Relaxed structures from a DFT study of an ordered monolayer of the alkyne C8H6 (R-C≡CH → RCC* + ½ H2, R = phenyl) on bare Pt(111)

They can include metastable forms, forms that only their symmetry keeps from distorting, and reference structures, such as a clean host or a free molecule. Many lattices were held, and may come from another functional. Learned potentials proposed many of the starting structures, and made any amorphous part.

A slab (16 C, 10 H and 24 Pt atoms), relaxed in rev-vdW-DF2 with the first 12 atoms held:
50
Lattice="-8.3268 0 0 0 -4.8075 0 0 0 36" pbc="T T F"
Pt -5.551 -3.205 1
Pt -2.776 -3.205 1
Pt 0 -3.205 1
Pt -6.939 -0.801 1
Pt -4.163 -0.801 1
Pt -1.388 -0.801 1
Pt -6.939 -4.006 3.266
Pt -4.163 -4.006 3.266
Pt -1.388 -4.006 3.266
Pt -5.551 -1.603 3.266
Pt -2.776 -1.603 3.266
Pt 0 -1.603 3.266
Pt -6.964 -2.401 5.53
Pt -5.561 -4.796 5.607
Pt -4.185 -2.398 5.561
Pt -1.405 -2.438 5.55
Pt -2.804 0 5.552
Pt -0.033 -0.014 5.61
Pt -2.837 -3.34 7.897
Pt -5.619 -3.182 7.908
Pt -1.419 -0.894 7.886
Pt -7.028 -0.781 7.945
Pt -4.333 -0.74 7.94
Pt -0.121 -3.329 7.97
C -2.784 -1.75 9.099
C -6.928 -2.324 9.19
C -7.869 -2.934 9.926
C -3.704 -1.171 9.875
H -5.459 -4.144 10.848
H -1.284 -0.008 10.828
C -4.142 -1.014 11.216
C -8.305 -3.144 11.26
C -0.889 -4.163 11.613
C -5.058 -0.014 11.608
H -2.925 -2.674 11.888
H -7.095 -1.507 11.996
C -3.625 -1.896 12.197
C -7.792 -2.298 12.274
C -5.417 -4.7 12.947
C -1.253 -4.332 12.946
H -6.114 -3.918 13.246
H -1.948 -0.32 13.214
C -4.011 -1.777 13.525
C -8.179 -2.467 13.596
C -0.743 -3.491 13.94
C -4.902 -0.769 13.909
H -3.611 -2.478 14.263
H -7.783 -1.795 14.362
H -1.044 -3.633 14.982
H -5.2 -0.668 14.956

A slab (16 C, 10 H and 24 Pt atoms), relaxed in rev-vdW-DF2 with the first 12 atoms held:
50
Lattice="-1.3878 7.2112 0 -5.5512 0 0 0 0 36" pbc="T T F"
Pt -5.551 1.603 1
Pt -2.776 1.603 1
Pt -4.163 4.006 1
Pt -1.388 4.006 1
Pt -5.551 6.41 1
Pt -2.776 6.41 1
Pt -4.163 0.801 3.266
Pt -1.388 0.801 3.266
Pt -5.551 3.205 3.266
Pt -2.776 3.205 3.266
Pt -4.163 5.609 3.266
Pt -1.388 5.609 3.266
Pt -4.172 2.397 5.523
Pt -1.395 2.401 5.535
Pt -4.186 7.181 5.525
Pt -5.601 4.814 5.598
Pt -1.403 7.185 5.583
Pt -2.802 4.782 5.672
Pt -2.806 1.598 7.801
Pt -5.558 1.478 7.851
Pt -4.249 3.962 7.93
Pt -2.853 6.366 7.935
Pt -5.691 6.292 8.045
Pt -1.599 3.999 8.053
C -2.697 0.108 9.151
C -5.536 3.032 9.151
C -1.014 3.373 9.934
C -5.095 6.914 9.938
H -3.467 4.215 10.722
H -1.929 6.19 11.013
C -1.561 3.323 11.241
C -5.485 6.958 11.301
C -2.848 3.831 11.541
C -6.749 6.526 11.752
H -2.201 0.607 11.896
H -5.347 2.366 12.059
C -3.164 0.236 12.25
C -0.769 2.802 12.295
C -3.289 3.878 12.858
H -4.268 4.309 13.082
C -1.492 6.544 13.111
H -2.467 6.203 13.452
C -3.468 0.235 13.604
C -1.219 2.866 13.607
C -2.475 3.413 13.897
C -6.1 6.984 14.043
H -2.732 0.603 14.321
H -0.586 2.479 14.41
H -2.821 3.476 14.932
H -6.34 6.975 15.11

A slab (16 C, 10 H and 24 Pt atoms), relaxed in rev-vdW-DF2 with the first 12 atoms held:
50
Lattice="-8.3268 0 0 0 -4.8075 0 0 0 36" pbc="T T F"
Pt -5.551 -3.205 1
Pt -2.776 -3.205 1
Pt 0 -3.205 1
Pt -6.939 -0.801 1
Pt -4.163 -0.801 1
Pt -1.388 -0.801 1
Pt -6.939 -4.006 3.266
Pt -4.163 -4.006 3.266
Pt -1.388 -4.006 3.266
Pt -5.551 -1.603 3.266
Pt -2.776 -1.603 3.266
Pt 0 -1.603 3.266
Pt -5.492 -4.79 5.549
Pt -6.935 -2.418 5.504
Pt -4.133 -2.372 5.613
Pt -1.387 -2.434 5.605
Pt -2.789 -0.008 5.626
Pt -0.04 -0.009 5.569
Pt -6.935 -0.738 7.706
Pt -5.476 -3.251 7.813
Pt -1.345 -0.842 7.92
Pt -2.765 -3.372 7.952
Pt -8.235 -3.17 8.055
Pt -4.428 -0.531 9.093
C -2.578 -1.808 9.155
C -6.023 -1.719 9.168
C -6.823 -2.813 9.563
C -3.092 -1.356 10.321
H -8.281 -0.177 10.436
C -6.891 -3.391 10.904
C -7.699 -4.498 11.227
H -1.533 -3.137 11.571
H -5.56 -1.89 11.695
C -2.918 -1.478 11.732
C -6.165 -2.764 11.938
H -4.273 -4.67 12.199
C -2.063 -2.473 12.258
C -7.763 -0.152 12.539
C -3.618 -0.63 12.617
H -0.065 -1.009 12.776
C -6.231 -3.229 13.248
C -7.029 -4.334 13.553
C -1.918 -2.607 13.634
H -1.257 -3.381 14.03
H -5.658 -2.718 14.027
C -3.463 -0.771 13.99
C -2.611 -1.757 14.504
H -7.085 -4.711 14.578
H -4.002 -0.102 14.666
H -2.488 -1.863 15.585

A slab (16 C, 10 H and 28 Pt atoms), relaxed in rev-vdW-DF2 with the first 14 atoms held:
54
Lattice="-9.7146 -2.4037 0 0 -4.8075 0 0 0 36" pbc="T T F"
Pt -6.939 -5.609 1
Pt -4.163 -5.609 1
Pt -8.327 -3.205 1
Pt -5.551 -3.205 1
Pt -2.776 -3.205 1
Pt 0 -3.205 1
Pt -1.388 -0.801 1
Pt -8.327 -6.41 3.266
Pt -6.939 -4.006 3.266
Pt -4.163 -4.006 3.266
Pt -1.388 -4.006 3.266
Pt -5.551 -1.603 3.266
Pt -2.776 -1.603 3.266
Pt 0 -1.603 3.266
Pt -6.973 -2.38 5.511
Pt -4.156 -2.376 5.532
Pt -8.355 -4.763 5.568
Pt -5.563 -4.817 5.579
Pt -2.791 -4.764 5.577
Pt -0.043 -4.779 5.6
Pt -1.377 -2.382 5.606
Pt -5.593 -3.132 7.779
Pt -6.938 -5.566 7.884
Pt -4.324 -5.488 7.931
Pt -8.322 -3.246 7.892
Pt -2.828 -3.215 7.903
Pt -0.119 -3.106 8
Pt -1.383 -0.728 7.952
C -8.242 -6.502 9.118
C -2.773 -1.628 9.123
C -9.064 -5.793 9.905
C -3.732 -1.057 9.865
H -5.59 -4.009 10.459
H -0.884 -1.344 10.835
C -4.227 -5.545 11.156
C -9.218 -5.361 11.249
C -5.2 -4.533 11.34
C -0.344 -1.884 11.618
H -7.82 -2.042 11.958
H -3.017 -2.242 12.144
C -8.477 -6.029 12.255
C -3.731 -1.429 12.289
C -5.623 -4.202 12.62
H -6.363 -3.412 12.759
C -0.444 -1.506 12.953
H -1.083 -0.663 13.226
C -8.602 -5.655 13.585
C -4.165 -1.085 13.563
C -5.104 -4.87 13.736
C -9.444 -4.596 13.942
H -8.035 -6.19 14.352
H -3.775 -1.627 14.429
H -5.443 -4.6 14.739
H -9.538 -4.298 14.99

A slab (16 C, 10 H and 28 Pt atoms), relaxed in rev-vdW-DF2 with the first 14 atoms held:
54
Lattice="-5.5512 -4.8075 0 1.3878 -7.2112 0 0 0 36" pbc="T T F"
Pt -4.163 -10.416 1
Pt -2.776 -8.012 1
Pt 0 -8.012 1
Pt -4.163 -5.609 1
Pt -1.388 -5.609 1
Pt -2.776 -3.205 1
Pt 0 -3.205 1
Pt -4.163 -8.814 3.266
Pt -1.388 -8.814 3.266
Pt -2.776 -6.41 3.266
Pt 0 -6.41 3.266
Pt -4.163 -4.006 3.266
Pt -1.388 -4.006 3.266
Pt 0 -1.603 3.266
Pt 1.34 -7.226 5.548
Pt -0.026 -4.816 5.539
Pt -2.806 -9.621 5.555
Pt -4.153 -7.214 5.556
Pt -1.409 -7.204 5.6
Pt -2.762 -4.788 5.618
Pt -1.424 -2.367 5.559
Pt -4.131 -10.376 7.844
Pt -4.251 -5.583 7.814
Pt -0.076 -3.227 7.782
Pt -2.961 -7.904 7.931
Pt -2.835 -3.233 7.942
Pt -1.559 -5.525 8.012
Pt 0.041 -8.081 8.074
C 0.117 -6.367 9.115
C -1.469 -8.875 9.182
C -2.487 -8.344 9.883
C -0.779 -5.746 9.903
H -4.861 -7.152 10.3
H -2.939 -4.444 10.875
C -3.102 -8.109 11.134
C -4.356 -7.453 11.225
C -1.057 -5.441 11.255
C -2.239 -4.772 11.65
H 0.778 -6.38 11.932
C -0.14 -5.875 12.249
H -1.474 -8.991 12.262
C -2.444 -8.493 12.331
C -4.923 -7.194 12.465
H -0.34 -1.88 12.52
C -2.496 -4.564 13
H -3.421 -4.066 13.302
C -3.024 -8.227 13.563
C -4.263 -7.575 13.638
C -0.408 -5.65 13.591
C -1.589 -5.001 13.973
H 0.306 -5.981 14.35
H -2.504 -8.519 14.48
H -4.713 -7.369 14.612
H -1.805 -4.838 15.032

A slab (16 C, 10 H and 28 Pt atoms), relaxed in rev-vdW-DF2 with the first 14 atoms held:
54
Lattice="-9.7146 -2.4037 0 0 -4.8075 0 0 0 36" pbc="T T F"
Pt -6.939 -5.609 1
Pt -4.163 -5.609 1
Pt -8.327 -3.205 1
Pt -5.551 -3.205 1
Pt -2.776 -3.205 1
Pt 0 -3.205 1
Pt -1.388 -0.801 1
Pt -8.327 -6.41 3.266
Pt -6.939 -4.006 3.266
Pt -4.163 -4.006 3.266
Pt -1.388 -4.006 3.266
Pt -5.551 -1.603 3.266
Pt -2.776 -1.603 3.266
Pt 0 -1.603 3.266
Pt -8.337 -4.778 5.534
Pt -5.515 -4.796 5.506
Pt -9.697 -7.165 5.589
Pt -2.725 -4.788 5.594
Pt -6.925 -2.416 5.58
Pt -4.128 -2.379 5.558
Pt -1.394 -2.386 5.616
Pt -6.895 -5.533 7.774
Pt -4.16 -5.674 7.858
Pt -9.645 -5.607 7.942
Pt -5.559 -3.162 7.873
Pt -8.17 -3.077 7.933
Pt -2.628 -3.146 8.012
Pt -1.383 -0.75 7.96
C -4.287 -4.075 9.071
C -9.707 -3.998 9.161
C -3.278 -3.735 9.887
C -8.734 -3.427 9.887
H -6.492 -1.999 10.392
H -0.822 -3.375 10.994
C -2.903 -3.882 11.249
C -8.167 -3.147 11.157
C -6.974 -2.395 11.292
C -1.593 -3.655 11.717
H -4.912 -4.468 11.793
C -3.9 -4.301 12.166
H -0.024 -1.766 12.231
C -8.791 -3.645 12.326
C -6.42 -2.188 12.55
H -5.484 -1.635 12.639
C -1.3 -3.828 13.067
H -0.282 -3.665 13.425
C -3.594 -4.473 13.508
C -8.22 -3.441 13.575
C -7.029 -2.715 13.695
C -2.292 -4.235 13.966
H -4.373 -4.789 14.207
H -8.715 -3.838 14.465
H -6.577 -2.558 14.678
H -2.048 -4.371 15.022

A slab (8 C, 5 H and 16 Pt atoms), relaxed in rev-vdW-DF2 with the first 8 atoms held:
29
Lattice="2.7756 4.8075 0 -2.7756 4.8075 0 0 0 36" pbc="T T F"
Pt 0 1.603 1
Pt -1.388 4.006 1
Pt 1.388 4.006 1
Pt 0 6.41 1
Pt 0 3.205 3.266
Pt -1.388 5.609 3.266
Pt 1.388 5.609 3.266
Pt 0 8.012 3.266
Pt 0.007 4.788 5.547
Pt 1.386 7.184 5.537
Pt -0.009 9.596 5.547
Pt -1.389 7.192 5.65
Pt -1.39 3.975 7.789
Pt 0.021 1.569 7.937
Pt -0.025 6.375 7.936
Pt 1.387 3.836 7.995
C 1.386 5.672 9.175
C 1.379 4.557 9.923
H -1.387 6.756 10.62
C 1.356 4.025 11.235
C 1.363 2.63 11.476
H 1.317 5.991 12.153
C 1.324 4.915 12.34
C -1.442 6.956 12.779
H -1.44 5.878 12.954
C 1.298 4.418 13.636
C 1.301 3.035 13.863
H 1.272 5.113 14.479
H 1.277 2.649 14.885

A slab (8 C, 5 H and 16 Pt atoms), relaxed in rev-vdW-DF2 with the first 8 atoms held:
29
Lattice="-5.5512 0 0 0 -4.8075 0 0 0 36" pbc="T T F"
Pt -2.776 -3.205 1
Pt 0 -3.205 1
Pt -4.163 -0.801 1
Pt -1.388 -0.801 1
Pt -4.163 -4.006 3.266
Pt -1.388 -4.006 3.266
Pt -2.776 -1.603 3.266
Pt 0 -1.603 3.266
Pt -0.02 -0.005 5.531
Pt -4.176 -2.449 5.615
Pt -1.408 -2.389 5.58
Pt -2.778 -0.004 5.552
Pt -4.192 -0.772 7.807
Pt -0.005 -3.201 7.943
Pt -1.39 -0.873 7.906
Pt -2.925 -3.131 7.992
C -1.333 -4.12 9.152
C -2.293 -3.542 9.894
H -4.43 -2.049 10.553
C -2.73 -3.222 11.204
C -3.874 -2.416 11.422
H -1.114 -4.319 12.146
C -1.999 -3.702 12.32
C -4.266 -2.102 12.717
H -5.152 -1.481 12.878
C -2.405 -3.38 13.608
C -3.538 -2.58 13.813
H -1.837 -3.754 14.464
H -3.85 -2.327 14.829

A slab (8 C, 5 H and 16 Pt atoms), relaxed in rev-vdW-DF2 with the first 8 atoms held:
29
Lattice="-5.5512 0 0 0 -4.8075 0 0 0 36" pbc="T T F"
Pt -2.776 -3.205 1
Pt 0 -3.205 1
Pt -4.163 -0.801 1
Pt -1.388 -0.801 1
Pt -4.163 -4.006 3.266
Pt -1.388 -4.006 3.266
Pt -2.776 -1.603 3.266
Pt 0 -1.603 3.266
Pt -1.413 -2.43 5.534
Pt -4.181 -2.474 5.565
Pt -2.789 -0.034 5.589
Pt -0.034 -0.02 5.559
Pt -4.273 -0.922 7.818
Pt -1.484 -0.881 7.917
Pt -2.97 -3.365 7.985
Pt -0.094 -3.33 7.951
C -1.374 -2.405 9.204
C -2.361 -3.005 9.904
H -4.499 -4.514 10.533
C -2.803 -3.348 11.208
C -3.946 -4.157 11.409
H -1.195 -2.261 12.176
C -2.079 -2.884 12.336
C -4.346 -4.491 12.697
H -5.232 -0.307 12.843
C -2.492 -3.226 13.617
C -3.625 -4.028 13.805
H -1.928 -2.865 14.481
H -3.943 -4.295 14.815
